{"compound": "RhBiS2", "space_group": "R-3m", "system": "neutral Rh-on-Bi antisite, 28-atom cell, chemical potentials of the pure elements", "method": "SevenNet-l3i5 (machine-learned potential)", "defect formation energy [eV]": 0.4}
{"compound": "Mn3TeO8", "space_group": "C2/m", "system": "neutral O vacancy (site 1 of 3), 36-atom cell, from the pure elements", "method": "PBEsol", "remark": "not the ground state; doubtful: the cell isn't fully relaxed", "defect formation energy [eV]": 2.9}
{"compound": "Sc2IrCo", "space_group": "Fm-3m", "system": "neutral Sc monovacancy, 32-atom cell, chemical potentials of the pure elements", "method": "r2SCAN+rVV10", "defect formation energy [eV]": 5.0}
{"compound": "GaAl2P2As", "space_group": "Cm", "system": "neutral Ga self-interstitial, 36-atom cell, chemical potentials of the pure elements", "method": "BLYP", "remark": "doubtful: it includes the strain energy of another functional's geometry", "defect formation energy [eV]": 4.4}